{"compound": "Zr3S3SeTe2", "space_group": "P31m", "method": "HSE06+D3(BJ)", "volume [Å³/atom]": 24.2}
{"compound": "Mg4Cu3In", "space_group": "P4/mmm", "method": "r²SCAN", "energy of formation [eV/atom]": -0.05}
{"compound": "In2AlGaP2Sb2", "space_group": "Cm", "system": "ε_biax = -0.8% in the (010) plane", "method": "TPSSh", "computed smallest direct gap [eV]": 1.062}
{"compound": "LaAgSi", "space_group": "I-4m2", "method": "r²SCAN", "resistivity from phonons at 300 K (in the basal plane) [μΩ cm]": 87.54, "resistivity from phonons at 300 K (along c) [μΩ cm]": 209.0, "electron-phonon coupling constant λ": 0.628, "electrons' mean free path at 300 K [nm]": 2.571}
{"compound": "In2AlP2As", "space_group": "P3m1", "method": "SCAN", "remark": "doubtful: it includes the strain energy of another functional's geometry", "energy of formation [eV/atom]": -0.44}
{"compound": "ZrCuAg", "space_group": "I4mm", "method": "PBEsol", "remark": "without LO-TO splitting", "top optical phonon [cm-1]": 213}
{"compound": "SrPdGa", "space_group": "P-6m2", "method": "SevenNet-l3i5 (machine-learned potential)", "lowest optical phonon at the zone centre (negative if imaginary) [cm⁻¹]": 84.76}
{"compound": "La3FeSn", "space_group": "P4mm", "method": "PBEsol+DMFT", "largest lasting moment of a d shell in the paramagnet [μB]": 0.131, "largest instantaneous moment of a d shell [μB]": 1.672, "mass enhancement of the quasiparticles": 1.083}